Crystal; Case; Theory; Remark; Shortest bond from adsorbate Al to surface Mo [Å]; Shortest bond from adsorbate C to surface Mo [Å]; Shortest bond from adsorbate O to surface Mo [Å]; Shortest bond from adsorbate H to surface Mo [Å]; Longest C-C bond length within the adsorbate [Å]; Al-O bond length within the adsorbate [Å]
AlH2(acac)(ads) on Mo(110); acac: acetylacetonate; rev-vdW-DF2; some starts fell apart, so it may be short-lived; 2.67; 2.22; 2.11; 1.84; 1.51; 1.92